DFT results

[r2SCAN + transition-state theory with a kT/h prefactor] Si dangling-bond centre with three Si neighbours near the interface of SiO2 and Si0.75Ge0.25(001) strained to Si, 0.8 Å into the Si0.75Ge0.25 from interface 2, total charge 0, reaction: Si• + H2O → Si-OH + H (remark: one path at one site in one model; the bonds that change differ from those named; the released atom ends up bonded, not free; the reactants have a lower arrangement; not checked against measurements): log10 of the zero-point-corrected forward rate per second (at 125 °C) = 4.5, log10 of the zero-point-corrected forward rate per second (at 400 °C) = 8.2
[r2SCAN+rVV10 + transition-state theory with a kT/h prefactor] a regular Si-O bond near the interface of amorphous SiO2 on amorphous InGaZnO4 (model 2), 0.8 Å into the amorphous SiO2 from interface 2, total charge 0, reaction: Si-O + H2 → Si-H + H-O (remark: one path at one site in one model; more than one step, with one saddle converged; not checked against measurements): log10 of the zero-point-corrected forward rate per second (at 125 °C) = -10.7, log10 of the zero-point-corrected forward rate per second (at 400 °C) = -0.8, log10 of the zero-point-corrected reverse rate per second (at 125 °C) = 9.8, log10 of the zero-point-corrected reverse rate per second (at 400 °C) = 11.3
[r2SCAN+rVV10 + transition-state theory with a kT/h prefactor] a C dangling bond (backed by three Si) near the interface of SiO2 on the polar faces of 4H-SiC, 0.8 Å into the 4H-SiC from interface 2, the C face, (000-1), of 4H-SiC against SiO2, total charge 0, reaction: C-H + HF → C-F + H2 (remark: one path at one site in one model; not checked against measurements): log10 of the zero-point-corrected forward rate per second (at 125 °C) = -50.7, log10 of the zero-point-corrected forward rate per second (at 400 °C) = -24.5, log10 of the zero-point-corrected reverse rate per second (at 125 °C) = -25.8, log10 of the zero-point-corrected reverse rate per second (at 400 °C) = -9.8
[RPBE + transition-state theory with a kT/h prefactor] an O vacancy near the interface of SiO2 on Si(001), 0.0 Å into the Si from interface 1, total charge 0, reaction: Si-Si + H2O → Si-OH + H-Si (remark: one path at one site in one model; may include a change elsewhere in the stack; an end point may not be fully relaxed; not checked against measurements): log10 of the zero-point-corrected forward rate per second (at 125 °C) = -11.7, log10 of the zero-point-corrected forward rate per second (at 400 °C) = -1.4, log10 of the zero-point-corrected reverse rate per second (at 125 °C) = -13.1, log10 of the zero-point-corrected reverse rate per second (at 400 °C) = -2.3